Simulation summary

According to r²SCAN, N substituting for O (N<sub>O</sub>) (site 3 of 4) in lithium titanium oxide LiTi<sub>2</sub>O<sub>4</sub> in #44 (site fraction 1/20) (remark: doubtful: the average over energy may be far from the value at the Fermi level itself, and can even change the other way) has a N(E) within ~0.4 eV of E<sub>F</sub> of 0.215 states/eV per atom.
According to PBEsol, LiAg3 in Pm-3m has a N(E) within ~0.4 eV of E<sub>F</sub> of 0.279 states/eV per atom, a free-carrier plasma energy averaged over all directions of 8.011 eV and a ⟨ρλ⟩ (orientational average) of 9.157 10⁻¹⁶ Ω m².
According to PBEsol, a neutral Sn-on-Ni antisite (Sn<sub>Ni</sub>) in Sc-Ni-Sn compound Sc<sub>2</sub>Ni<sub>2</sub>Sn in #127 (supercell size: 30 atoms) has a N(E) within ~0.4 eV of E<sub>F</sub> of 0.608 states/eV per atom.
At the LDA (VWN) level, Zn substituting for Rh (Zn<sub>Rh</sub>) (site 1 of 3) in Ru-Rh-Co compound Ru<sub>2</sub>Rh<sub>3</sub>Co<sub>3</sub> in #156 (16.7% Zn substitution) shows a N(E) within ~0.4 eV of E<sub>F</sub> of 1.233 states/eV per atom, a spin polarization around the Fermi energy of -14.85 %, a total spin magnetic moment of the cell of 9.924 Bohr magnetons and a largest atomic spin magnetic moment of 1.720 Bohr magnetons.
At the r²SCAN level, neutral interstitial S (S<sub>i</sub>) in gadolinium sulfide GdS in #225 (supercell size: 32 atoms) (remark: not the ground state) shows a N(E) within ~0.4 eV of E<sub>F</sub> of 0.490 states/eV per atom, a spin polarization around the Fermi energy of -11.79 % and a largest atomic spin magnetic moment of 6.960 Bohr magnetons.
According to r²SCAN, a neutral vacant N site (Va<sub>N</sub>) (next to 5 Hf and 1 Zr) in ordered Hf<sub>0.75</sub>Zr<sub>0.25</sub>N in #123 (supercell size: 32 atoms) has a N(E) within ~0.4 eV of E<sub>F</sub> of 0.296 states/eV per atom.
At the LDA level, a neutral Mo-on-Se antisite (Mo<sub>Se</sub>) (site 2 of 3) in NbMoSe<sub>3</sub>Te in #156 (+0.8% biaxial epitaxial strain on (0001) (ordered-phase indexing), 24-atom simulation cell) shows a N(E) within ~0.4 eV of E<sub>F</sub> of 0.306 states/eV per atom.
According to r²SCAN, Sc substituting for Ti (Sc<sub>Ti</sub>) in B2 TiRu in #221 (site fraction 1/16) has a N(E) within ~0.4 eV of E<sub>F</sub> of 0.232 states/eV per atom.